Compound  Case  Method  Remark  Result
diamond cubic elemental silicon  Ni(Si), charge -1, spin 1/2, about Cs symmetry, nucleus: Si with 4 Si at 2.36 to 2.39 Å, 3.86 Å from the atom with the most spin, mean of 2 alike  hybrid DFT (HSE06)  not the lowest state that a search found; the ground state is unsure; the isotropic part lacks core polarization  ²⁹Si principal hyperfine coupling constant (smallest in magnitude) 6.25 MHz; intermediate-magnitude principal value of the ²⁹Si hyperfine tensor 6.36 MHz; ²⁹Si A-tensor eigenvalue of greatest magnitude 9.04 MHz
gas-phase reaction SnH3I → SnH3 + I  -  a collision-limit estimate on ωB97M-V//PBE0-D3(BJ)  not checked against measurements  log10(k∞,max/s⁻¹) at 200 °C -12.5; log10(k∞,max/s⁻¹) at 300 °C -7.5; log10(k∞,max/s⁻¹) at 400 °C -4.0